DFT results

| crystal | case | method | remark | result |
|---|---|---|---|---|
| pristine Rh(111) | C atom (in C4O4W; bonded to O and W, and to 3 Rh of the surface) of reacted W(CO)6 (split into C4O4W (on Rh) and 2 × CO (on Rh)), adsorbed at a surface density of 1.01 × 10¹⁴ per cm² | RPBE ΔSCF on r²SCAN+rVV10 geometries | its lab check passed, but had no case like this; other products may be lower | Fermi-referenced C 1s XPS binding energy calibrated to a single measured peak 285.29 eV |
| α-cristobalite SiO2(101) with 4.9 single silanols per nm² | C atom (in C9H17HfN2O3; bonded to H and 2 C; C-C 1.34 to 1.48 Å) of the adsorbed product of the step O-Hf(C5H5)(NMe2)2* + O3 → O-Hf(NMe2)2(C5H5O3)* (earlier: HfCp(NMe2)3 binds at O-H and loses NMe2 as HNMe2), coverage 0.61 per nm² | HSE06 ΔSCF on r²SCAN+rVV10 geometries | its lab check passed, but had no case like this; the product may have lower forms | C 1s XPS peak position on a binding-energy scale zeroed at the adsorbate-free surface's vacuum level and calibrated with one measured line 290.14 eV |
| clean (0001)-oriented α-Al2O3 surface | C atom (in C9H24HfN3; bonded to 2 H, N and C; C-N 1.49 Å, C-C 1.52 Å; one of 2 alike) of the adsorbed product of the step Hf(NEtMe)4 → Hf(NEtMe)3* + NEtMe*, adsorbed at a surface density of 0.73 × 10¹⁴ per cm² | PBEsol ΔSCF on r²SCAN+rVV10 geometries | its lab check passed, but had no case like this; the product may have lower forms | C 1s XPS peak position on a binding-energy scale zeroed at the adsorbate-free surface's vacuum level and calibrated with one measured line 290.77 eV |
| Si(100)(2×1) with 0.5 ML OH and 0.5 ML H paired on each dimer, with OH confined to one side of the row | C atom (bonded to 3 H and Al; one of 2 alike) of intact adsorbed AlMe2Cl, adsorbed at a surface density of 0.85 × 10¹⁴ per cm² | PBEsol ΔSCF on r²SCAN+rVV10 geometries | its lab check passed, but had no case like this | C 1s XPS peak position on a binding-energy scale zeroed at the adsorbate-free surface's vacuum level and calibrated with one measured line 287.95 eV |
| pristine W(110) | C atom (in CO; bonded to O, and to 3 W of the surface) of the adsorbed product of the step W(CO)6 → W(CO)5* + CO*, adsorbed at a surface density of 0.88 × 10¹⁴ per cm² | RPBE ΔSCF on r²SCAN+rVV10 geometries | its lab check passed, but had no case like this; the product may have lower forms | Fermi-referenced C 1s XPS binding energy calibrated to a single measured peak 284.62 eV |
| ZrO2(-111) (monoclinic, clean surface) | C atom (bonded to 3 H and Si; one of 3 alike) of intact adsorbed SiMe3(NMe2), adsorbed at a surface density of 0.75 × 10¹⁴ per cm² | HSE06 ΔSCF on r²SCAN+rVV10 geometries | its lab check passed, but had no case like this | C 1s XPS peak position on a binding-energy scale zeroed at the adsorbate-free surface's vacuum level and calibrated with one measured line 289.87 eV |
| bare (0001) β-Si3N4 | C atom (bonded to 3 H and C; C-C 1.48 Å) of intact adsorbed acetylacetone (enol), adsorbed at a surface density of 0.67 × 10¹⁴ per cm² | HSE06 ΔSCF on r²SCAN+rVV10 geometries | its lab check passed, but had no case like this; the surface is metastable, as it has a lower form; at best metastable, as a reacted form is lower | C 1s XPS peak position on a binding-energy scale zeroed at the adsorbate-free surface's vacuum level and calibrated with one measured line 291.69 eV |
| Mo(110), with half a layer of O in threefold hollows (2×1) | C atom (bonded to 3 H and In; C-In 2.22 Å) of intact adsorbed InMe3, coverage 0.89 per nm² | RPBE ΔSCF on r²SCAN+rVV10 geometries | its lab check passed, but had no case like this; at best metastable, as a reacted form is lower | Fermi-referenced C 1s XPS binding energy calibrated to a single measured peak 282.74 eV |
| Ru(0001), with a full layer of H in fcc hollows | C atom (in C6H16N, which has no bond to the surface; bonded to 3 H and C; one of 3 alike) of reacted NEt3 (turned into C6H16N (with H from the slab, with no bond to the surface)), coverage 0.99 per nm² | r²SCAN ΔSCF on r²SCAN+rVV10 geometries | its lab check passed, but had no case like this; other products may be lower; the hole is probably overscreened in this small cell; a charge-transfer final state, so the main line may lie higher | Fermi-referenced C 1s XPS binding energy calibrated to a single measured peak 286.31 eV |
| gaseous (1,5-cyclooctadiene)(ethylcyclopentadienyl)iridium (Ir(EtCp)(cod)) | C atom (bonded to 3 H and C), isolated molecule | r²SCAN ΔSCF on r²SCAN+rVV10 geometries | its lab check passed, but lacked some of these elements | EB(C 1s) (E_vac = 0, calibrated to one experimental line) 290.36 eV; XPS chemical shift of C 1s vs. C bonded to 4 H in CH4(g) -0.48 eV; initial-state contribution to the C 1s core-level shift relative to C bonded to 4 H in gas-phase CH4 0.34 eV; C 1s final-state shift (screening part only) vs. C bonded to 4 H in CH4(g) -0.82 eV |
| Ir(111)-(2×2) with 0.25 ML of O in fcc sites | C atom (bonded to 2 H, C and S) of intact adsorbed BuSH, adsorbed at a surface density of 0.98 × 10¹⁴ per cm² | r²SCAN ΔSCF on r²SCAN+rVV10 geometries | its lab check passed, but had no case like this | Fermi-referenced C 1s XPS binding energy calibrated to a single measured peak 284.67 eV |
| amorphous HfO2 with 6.7 OH per nm² | C atom (bonded to 3 H and C) of intact adsorbed EtCOOH, coverage 0.84 per nm² | PBEsol ΔSCF on r²SCAN+rVV10 geometries | its lab check passed, but had no case like this; one small patch, and a learned potential made the glass | C 1s XPS peak position on a binding-energy scale zeroed at the adsorbate-free surface's vacuum level and calibrated with one measured line 290.10 eV |
| clean (100)-oriented TiN surface | C atom (bonded to H and 2 C, and to Ti of the surface) of intact adsorbed (benzene)(1,3-cyclohexadiene)ruthenium, adsorbed at a surface density of 0.86 × 10¹⁴ per cm² | PBEsol ΔSCF on r²SCAN+rVV10 geometries | its lab check passed, but had no case like this; partly dissociated, with a bond stretched by over 18% | Fermi-referenced C 1s XPS binding energy calibrated to a single measured peak 284.53 eV |
| gaseous N,N-dimethylpropylamine (NMe2Pr) | C atom (bonded to 3 H and C), isolated molecule | PBEsol ΔSCF on r²SCAN+rVV10 geometries | - | EB(C 1s) (E_vac = 0, calibrated to one experimental line) 290.33 eV; XPS chemical shift of C 1s vs. C bonded to 4 H in CH4(g) -0.51 eV |
| gaseous diethyltellurium (TeEt2) | C atom (bonded to 3 H and C; one of 2 alike), isolated molecule | HSE06 ΔSCF on r²SCAN+rVV10 geometries | its lab check passed, but lacked some of these elements | EB(C 1s) (E_vac = 0, calibrated to one experimental line) 290.64 eV; XPS chemical shift of C 1s vs. C bonded to 4 H in CH4(g) -0.20 eV |
| clean (110)-oriented RuAl surface | C atom (in C2H6N; bonded to 3 H and N, and to Ru of the surface) of reacted Sn(NMe2)4 (split into C6H18N3Sn (on Al and Ru) and C2H6N (on Al and Ru)), adsorbed at a surface density of 1.00 × 10¹⁴ per cm² | r²SCAN ΔSCF on r²SCAN+rVV10 geometries | its lab check passed, but had no case like this; other products may be lower | Fermi-referenced C 1s XPS binding energy calibrated to a single measured peak 285.31 eV |
| clean (010) face of orthorhombic NiSi (Pnma, shortest axis b) | C atom (bonded to 3 H and Al, and to Ni of the surface) of intact adsorbed AlMe2Cl, adsorbed at a surface density of 0.89 × 10¹⁴ per cm² | RPBE ΔSCF on r²SCAN+rVV10 geometries | its lab check passed, but had no case like this; the thin slab distorts; the surface is metastable, as it has a lower form; at best metastable, as a reacted form is lower | Fermi-referenced C 1s XPS binding energy calibrated to a single measured peak 283.64 eV |